First-principles data

DD-PBE0 on HSE06 geometries predicts that a substitutional W impurity at the Hf site complexed with an O monovacancy in monoclinic hafnium(IV) oxide (charge -1, spin 3/2, on the O site with 3 Hf at a mean 2.08 Å, about C1 symmetry, nucleus: Hf with 7 O at 2.07 to 2.27 Å, 3.51 Å from the atom with the most spin) has a net spin on the atom (in its Voronoi cell) of 0.012 electrons.
HSE06 predicts that a substitutional F impurity at the O site complexed with a substitutional N impurity at the O site in rock-salt magnesium monoxide (charge +1, spin 1/2, about C2 symmetry, nucleus: F with 6 Mg at 2.17 to 2.25 Å, part of the defect, 2.98 Å from the atom with the most spin) has a net spin on the atom (in its Voronoi cell) of -0.002 electrons and a net p spin on the atom (in its PAW sphere) of -0.001 electrons.
r2SCAN on HSE06 geometries predicts that a substitutional Sc impurity at the Al site complexed with a substitutional Si impurity at the Al site in wurtzite aluminium nitride (charge 0, spin 1/2, about C1 symmetry, nucleus: Si with 4 N at 1.71 to 1.79 Å, part of the defect, 3.18 Å from the atom with the most spin) has a net spin on the atom (in its Voronoi cell) of 0.015 electrons.
r2SCAN on HSE06 geometries gives S on a lattice site in diamond cubic elemental silicon (Fd-3m) (charge +1, spin 1/2, about Td symmetry, nucleus: Si with 4 Si at 2.35 to 2.37 Å, 3.77 Å from the atom with the most spin, mean of 12 alike) a net spin on the atom (in its Voronoi cell) of 0.009 electrons.
DD-PBE0 on HSE06 geometries predicts that a substitutional vanadium impurity at the Si site complexed with a Si monovacancy in 4H-carborundum (4H polytype, charge -1, spin 1, on the hexagonal site of Si and the quasi-cubic site of Si, about Cs symmetry, nucleus: Si with 4 C at 1.84 to 1.90 Å, 1.84 Å from the atom with the most spin) has a net spin on the atom (in its Voronoi cell) of 0.005 electrons.
HSE06 gives Si on Ga's site next to a vacancy of P in zinc-blende GaP (F-43m) (charge -1, spin 1/2, about C1 symmetry, nucleus: P with 4 Ga at 2.35 to 2.40 Å, 2.4 Å from the atom with the most spin, mean of 2 alike) (remark: a lower, rearranged state exists) a net spin on the atom (in its Voronoi cell) of 0.042 electrons, a net s spin on the atom (in its PAW sphere) of 0.005 electrons, a net p spin on the atom (in its PAW sphere) of 0.018 electrons and a net d spin on the atom (in its PAW sphere) of 0.002 electrons.
PBEsol on HSE06 geometries gives C on O's site next to F on O's site in HfZrO4 (Pc) (polar orthorhombic phase, Hf and Zr in alternate (001) planes, charge -2, spin 1/2, on the O site with 1 Hf and 2 Zr at a mean 2.11 Å and the O site with 2 Hf and 2 Zr at a mean 2.19 Å, about C1 symmetry, nucleus: Hf with 7 O at 2.03 to 2.26 Å, 3.38 Å from the atom with the most spin) a net spin on the atom (in its Voronoi cell) of 0.025 electrons.
r2SCAN on HSE06 geometries gives a substitutional Al impurity at the Ga site complexed with a substitutional Zn impurity at the Ga site in wurtzite gallium mononitride (P6_3mc) (charge 0, spin 1/2, about C1 symmetry, nucleus: N with 3 Ga at 1.91 to 1.95 Å and 1 Zn at 1.98 Å, 3.34 Å from the atom with the most spin) a net spin on the atom (in its Voronoi cell) of 0.051 electrons.